Simulation summary

An O atom (bonded to 2 In and 2 Zn at 1.99 to 2.25 Å) in amorphous In-Zn oxide (In:Zn = 1:2) (defect-free, quenched sample 6) was studied in HSE06 on r2SCAN geometries (remark: such values missed their lab check; a learned potential made the glass), where its C_Q (e²qQ/h) of ¹⁷O equals 2.29 MHz.
An In atom (neighbours O at 2.07, 2.09, 2.10, 2.18, 2.20 and 2.55 Å; nearest metal In at 3.01 Å; 2.95 Å from the defect) at interstitial H (charge +1; as a hydroxyl; nearest metals In at 2.4 Å, Zn at 2.6 Å, In at 2.6 Å, In at 2.9 Å and Ga at 3.0 Å) in amorphous InGaZnO_x (In/Ga/Zn molar ratio 3/1/1) was studied in HSE06 on r2SCAN geometries (remark: such values missed their lab check, which had only other elements; a learned potential made the glass), where its indium-115 quadrupolar coupling C_Q equals -251 MHz and its asymmetry η_Q of the quadrupole coupling tensor equals 0.81.
An O atom (neighbours Zn at 1.95 Å (which has 4 O), Zn at 1.97 Å (4 O), Zn at 2.00 Å (4 O), Zn at 2.14 Å (4 O)) in amorphous gallium-zinc oxide (1:5 Ga:Zn) (defect-free, quenched sample 5, 1 eV broadening, energy scale calibrated to ZnO's measured peak) was studied in r2SCAN with a full core hole (remark: such values missed their lab check; a learned potential made the glass), where its O K-edge absorption onset at a cross section of 0.25 Mb equals 531.86 eV, its center of mass of the O K-edge XAS spectrum between 528 and 548 eV equals 538.55 eV, its O K-edge XAS peak position (1st of 4 peaks) equals 533.8 eV, its photon energy of O K-edge absorption peak 2 of 4 equals 537.6 eV, its energy of the 3rd of 4 peaks in the O K-edge XAS spectrum equals 541.1 eV and its E_peak (O K-edge XAS, peak 4 of 4) equals 543.1 eV.
Within RPBE on rescaled r2SCAN geometries, carbon trapped by the tungsten vacancy in WSi2 (tungsten disilicide) (space group I4/mmm) (C next to 5 Si, including the vacancy's formation, C taken from CH4 with release of H2, removed W referred to the pure element) (remark: not checked against measurements; vacancy energies converge slowly with the cell's size in this crystal) is found to have a solution energy without ZPE correction of 6.98 eV and a ZPE-corrected solution energy (ZPE from r2SCAN) of 6.45 eV.
Within r2SCAN, C-site S at an a-type TED in SiC (silicon carbide) (space group P63mc) (4H polytype, Burgers vector 1/3⟨11-20⟩, line along [0001], glide plane (1-100), lowest core structure found, one defect per 10.1 Å of line) is found to have a nearest-neighbour distance of S in the bulk, charge state +2 of 2.19 Å and a q_Löwdin(S), bulk, defect charge +2 of 0.00 e.
Tc_Sn in rutile tin dioxide (space group P42/mnm) (charge +1, spin 1, about C2h symmetry, nucleus: Sn with 6 O at 2.06 to 2.10 Å, 3.73 Å from the atom with the most spin, mean of 2 alike) was studied in PBEsol on HSE06 geometries (remark: the isotropic part lacks core polarization), where its a_iso(¹¹⁹Sn) equals -40.7 MHz and its ¹¹⁹Sn dipolar hyperfine coupling T (A∥ = a_iso + 2T) equals -1.98 MHz.
Within DD-PBE0, amorphous indium tantalum oxide (In:Ta = 5:1 in atomic ratio) with interstitial hydrogen (12 sampled sites that can trap electrons, Fermi level at the conduction band minimum) (remark: a learned potential made the glass; not checked against measurements; single trapped electrons weren't searched, and may be lower in hybrids) is found to have a fraction of sites with stable charge state +1 of 92 % and a fraction of sites with stable charge state -1 of 8 %.
Within HISS, Ru_Ti in rutile titanium dioxide (space group P42/mnm) (net spin 2 μB at charge +2 and 3 μB at charge +1) (remark: a lower electronic state was found; depends on the cell's size; such values missed their lab check) is found to have a spectral width of the emission at T = 0 K (e⁻ capture, initial q = +2) of 0.54 eV.
the protonolysis reaction SiF4(g) + CH3C(O)OH(g) → SiF3OC(CH3)(O)(g) + HF(g) was studied in ωB97X-D3(BJ), where its Si–O internuclear separation for the new bond in the first-listed product equals 1.64 Å, its Mayer bond order between the newly bonded Si and O atoms in the first product equals 1.20, its partial atomic charge (Hirshfeld) on Si in product 1 equals 0.65 e, its d(H–F) of the new bond in the second product equals 0.93 Å and its second-product Mayer bond order for the newly created H–F bond equals 0.97.
Within harmonic transition-state theory on optB88-vdW//rev-vdW-DF2, hydrogen transfer to the surface (SiH3CH3* → SiH2CH3* + H*) on Si-terminated NbSi2(10-12) with an initial Si adatom density of 13.7 nm⁻² (1.53 nm² cell) (remark: the same calculation in rev-vdW-DF2 missed its lab check on clean surfaces' barriers; the layer has a lower arrangement that the search missed) is found to have a log10 of the forward rate coefficient in s⁻¹ at 200 °C of 3.9, a log10 of the forward rate coefficient in s⁻¹ at 300 °C of 5.2, a log10 of the forward rate coefficient in s⁻¹ at 400 °C of 6.1, a common logarithm of the rate constant of the back reaction in s⁻¹ per site, at 300 °C and unit coverages of -1.5 and a log10 of the reaction probability per incident gas molecule at 300 °C of -5.8.
In2O3 (Ia-3) with Mo on 3.12% of the In sites (9.5×10²⁰ cm⁻³) (periodic array of neutral dopants, site beside 6 O, at the undoped r2SCAN lattice, site symmetry -3, no spin-orbit coupling) was studied in TASK on r2SCAN geometries (remark: not checked against measurements; another form is close in energy, and other methods may prefer it), where its total spin moment per impurity equals 2.97 Bohr magnetons, its magnetic moment of the molybdenum atom equals 2.60 Bohr magnetons and its magnetic moment on the atoms neighboring Mo equals -0.11 Bohr magnetons.
Within RPBE//rev-vdW-DF2, the reaction cyclo[CH2CH2CHCHCH]* → CpH* + H* on Al-terminated D023-ZrAl3(110) is found to have an intrinsic activation energy of the surface step, from the adsorbed reactant of 1.26 eV.
HF adsorbed on Al/Cu-terminated η2-CuAl(001) (axes b < c < a) was studied in optB88-vdW//rev-vdW-DF2 (remark: the same calculation in rev-vdW-DF2 missed its lab check), where its E_ad (negative = bound) equals -0.42 eV.
The band of the symmetric Ru-C stretch of CH3 bonded to three Ru (one mode per cell) at the reacting site after the step SiMe3* → SiMe2* + Me* (earlier: SiMe3(NMe2) dissociates at its bond to NMe2) on clean Ru(0001) (1.0 nm² cell) was studied in r2SCAN+rVV10 (remark: not checked against measurements; the product may have lower forms), where its surface-normal component of the infrared intensity per cell equals 0.1 km/mol.
A nearest-neighbor Mn_Ga–B_Ga pair in GaN (gallium nitride) (charge -1, C1 symmetry, local vibrational mode: the 6th highest of 7, in a phonon gap) was studied in r2SCAN (remark: its lab check passed, but had no case like this), where its change in harmonic wavenumber when the defect's boron-11 atom is replaced by boron-10 equals 4.7 cm^-1.
Within RPBE ΔSCF on r2SCAN+rVV10 geometries, an Al atom (in C2H6Al; bonded to 2 C, and to 3 Cu of the surface) of the adsorbed product of the step AlHMe2 → AlMe2* + H* on clean Cu(111) (coverage 1.14 per nm²) (remark: its lab check passed, but had no case like this; its calibration, in a metal, may not carry over; the product may have lower forms) is found to have a binding energy of the Al 2p3/2 photoemission line (zero at the Fermi level, calibrated using one measured line) of 72.52 eV.